{"compound": "ZrTiP2Cl2", "space_group": "Pmm2", "method": "DFT (r2SCAN)", "density of states within about 0.2 eV of the Fermi energy [states/eV per atom]": 0.107}